Calculated properties

hybrid DFT (HSE06) gives a free-standing 2D crystal of titanium tin selenide TiSn<sub>2</sub>Se<sub>6</sub> (+3% uniaxial strain along the shortest lattice vector, other dimensions fixed) an ionization energy of 6.36 eV.
Tersoff (force field) predicts that orthorhombic Ge<sub>7</sub>Si [Pmm2] has a lowest zone-center optical phonon frequency (negative if imaginary) of 109.7 cm^-1.